A free-standing wire, 0.65 nm across and running along [0001], of Ta₂N (tantalum heminitride) (space group P3̄m1) (longitudinal transport at 300 K, one 12-atom Ta₈N₄ unit per period) was studied in PBEsol + non-self-consistent spin-orbit coupling on rescaled r2SCAN geometries (remark: not checked against measurements; run without spin, though it may be magnetic), where its conductance in the ballistic limit equals 1.34 G₀, its area-normalized ballistic conductance equals 0.319 ×10¹⁵ S/m², its ballistic conductance per unit area relative to bulk equals 0.371 and its electrical conductivity normalized to the bulk value for the same constant relaxation time equals 0.0505.
A free-standing wire, 0.97 nm across and running along [21̄1̄0], of Re (rhenium) (space group P6₃/mmc) (longitudinal transport at 300 K, 14 atoms per period) was studied in r2SCAN (remark: not checked against measurements), where its conductance in the ballistic limit equals 13.1 G₀, its area-normalized ballistic conductance equals 1.36 ×10¹⁵ S/m², its ballistic conductance per unit area relative to bulk equals 1.22 and its electrical conductivity normalized to the bulk value for the same constant relaxation time equals 1.11.
Within PBEsol on rescaled r2SCAN geometries, a free-standing wire, 1.47 nm across and running along [100], of AlOs (space group Pm3̄m) (longitudinal transport at 300 K, one 38-atom Al₁₉Os₁₉ unit per period) (remark: not checked against measurements; functionals differ widely on its moments) is found to have a conductance in the ballistic limit of 18.2 G₀, an area-normalized ballistic conductance of 0.827 ×10¹⁵ S/m², a ballistic conductance per unit area relative to bulk of 0.653, an electrical conductivity normalized to the bulk value for the same constant relaxation time of 0.428 and a majority-spin ballistic conductance fraction G_maj/(G_maj + G_min) of 51 %.
A free-standing wire, 0.62 nm across and running along [100], of TaC (tantalum(IV) carbide) (space group Fm3̄m) (longitudinal transport at 300 K, one 12-atom Ta₆C₆ unit per period) was studied in PBEsol on rescaled r2SCAN geometries (remark: not checked against measurements), where its conductance in the ballistic limit equals 3.86 G₀, its area-normalized ballistic conductance equals 1.01 ×10¹⁵ S/m², its ballistic conductance per unit area relative to bulk equals 1.06 and its electrical conductivity normalized to the bulk value for the same constant relaxation time equals 0.666.